DFT results

The recoil ejection of GeH2 from the surface of H/Si0.5Ge0.5(100)-(2×1) (1 H per dimer atom) + HCl (2.4 nm⁻²) (whole GeH2 group kicked along the outward surface normal, 2 Ge–Si bonds to the surface, group's Ge atom 3.18 Å below the topmost atom, 1.22 nm² cell, 0 K) was studied in r2SCAN molecular dynamics (remark: not checked against measurements), where its estimated kinetic energy of outward center-of-mass motion of escaped GeH2 for a recoil of 6.415 eV equals 0.15 eV and its estimated kinetic energy of outward center-of-mass motion of escaped GeH2 for a recoil of 6.768 eV equals 0.42 eV.